PW6B95-D3(BJ)//ωB97X-D3(BJ) run on gas-phase oxidative addition of CH4 to Ru(CH2CHCH2)2 to form RuH(CH2CHCH2)2(CH3) (remark: the same calculation in ωB97M-V missed its lab check on activation energies) finished: TS enthalpy at 298 K relative to separated reactants (singlet pathway, step 2 of 2) = 33.9 kJ/mol
ωB97M-V//ωB97X-D3(BJ) run on the gas-phase protolysis Pt(CH3)2CpCl + HCl → Pt(CH3)CpCl2 + CH4 (remark: this method missed its lab check on activation energies) finished: TS enthalpy at 298 K relative to separated reactants (singlet pathway, step 2 of 2) = 134.7 kJ/mol
r2SCAN-D4//ωB97X-D3(BJ) run on the gas-phase addition Mo((CH3)3CN)2Cl2 + BH3 → MoH(BH2NC(CH3)3)((CH3)3CN)Cl2 (remark: not checked against measurements) finished: TS enthalpy at 298 K relative to separated reactants (singlet pathway, step 2 of 2) = -92.7 kJ/mol
ωB97M-V//ωB97X-D3(BJ) run on vapor-phase conversion of PtF6 and BCl3 into PtClF5 and BCl2F by exchange of ligands (remark: not checked against measurements; strong spin-orbit coupling is left out) finished: relative enthalpy of the triplet transition state for step 1 of 2 at 298 K (separated reactants = 0) = -103.1 kJ/mol